Simulation summary

At the vdW-DF-C09 level, Mn6Zn2CN (Fm-3m) shows a DOS within ~0.4 eV of E<sub>F</sub> of 0.981 states/eV per atom, a DOS spin polarization near E<sub>F</sub> of -18.45 % and a largest local spin magnetic moment μ<sub>spin</sub> of 2.587 μB.

According to LDA+SOC, Cu<sub>2</sub>FeCd<sub>3</sub>O<sub>6</sub> (C2/m) has a DOS within ~0.4 eV of E<sub>F</sub> of 0.312 states/eV per atom, a largest local spin magnetic moment μ<sub>spin</sub> of 2.614 μB and a maximum on-site orbital magnetic moment (absolute value) of 0.083 μB.

At the MS-B86bl level, Mo<sub>5</sub>Ta (P2/m) shows a DOS within ~0.4 eV of E<sub>F</sub> of 0.512 states/eV per atom.

At the DFT (LDA) level, CaFeCoSi₂ (I4̄m2) shows a DOS within ~0.4 eV of E<sub>F</sub> of 0.636 states/eV per atom and a ΔH<sub>mix</sub> relative to CaFe<sub>2</sub>Si<sub>2</sub> (I4/mmm) and CaCo<sub>2</sub>Si<sub>2</sub> (I4/mmm) of -10.39 meV atom⁻¹.